## MgPb3Sn2Te6 (C2/m, No. 12)
SCAN+rVV10 results
remark: doubtful: it includes the strain energy of another functional's geometry
heat of formation: -0.40 eV atom⁻¹